Pu2TeF4 (space group R-3m) by r2SCAN+U => per-atom electron population of the occupied Pu(6d) states 1.3, occupied Pu 6d band center relative to the valence band maximum -5.45 eV, per-atom electron population of the occupied Pu(5f) states 5.2, occupied Pu 5f band center relative to the valence band maximum -1.75 eV, per-atom electron population of the occupied Te(5s) states 1.6, occupied Te 5s band center relative to the valence band maximum -10.47 eV
CrYbPoO$_6$ (space group P$\bar{3}$1c) by r2SCAN => O-site V$_{zz}$ 9.94 ×10²¹ V/m², electric field gradient asymmetry η at the oxygen nucleus 0.81, magnitude of e²qQ/h at the O site 6.16 MHz, highest zero-field quadrupole resonance frequency of the O nuclei 1.68 MHz
SnAg$_2$SrSe$_3$S (space group P1) by r2SCAN+rVV10 => formation energy relative to the convex hull 19 meV atom⁻¹, crystal binding energy relative to isolated atoms 3.69 eV/atom, density 5.58 g/cm3, SOC-corrected formation energy -0.816 eV/atom
Fe$_2$Ba$_3$O$_6$ (space group I4/mmm) by r2SCAN+U => bulk-to-shear modulus ratio 2.14, longitudinal wave velocity 5.34 km s⁻¹, transverse acoustic velocity 2.86 km s⁻¹, v$_m$ 3.20 km s⁻¹, Debye temperature θ$_D$ 381 K, κ$_{min}$ 0.98 W/(m K)
Ca2MnPt7P3 (space group I-4m2) by r2SCAN => shear modulus μ 56.6 GPa, elastic modulus 152 GPa, Poisson's ratio ν 0.34, density 12.1 g/cm3, modulus of hydrostatic compression 163 GPa, universal elastic anisotropy index 0.01
CuYSrS$_3$ (space group Cmcm) by r2SCAN (remark: elastically unstable) => stiffness matrix element C$_{11}$ 142 GPa, stiffness matrix element C$_{12}$ 38.4 GPa, stiffness matrix element C$_{13}$ 25.8 GPa, stiffness matrix element C$_{22}$ 91.5 GPa, stiffness matrix element C$_{23}$ 33.4 GPa, stiffness matrix element C$_{33}$ 115 GPa
Ga$_2$RhMg$_6$ (space group P$\bar{6}$2m) by r2SCAN => reflectivity (450 nm) 67 %, reflectivity (550 nm) 69 %, reflectivity (633 nm) 74 %, reflectivity (650 nm) 74 %
PuCuPb$_2$S$_5$ (space group Cmc2$_1$) by r2SCAN => intraband plasma frequency 0.92 eV, √⟨v_F²⟩ 1.42 ×10⁵ m/s, ρ$_{0λ}$ product 86.5 ×10⁻¹⁶ Ω m², min. plasma freq. 0.29 eV, largest intraband plasma frequency 1.47 eV, resistivity scaling figure of merit ρλ for the best axis 35.7 ×10⁻¹⁶ Ω m²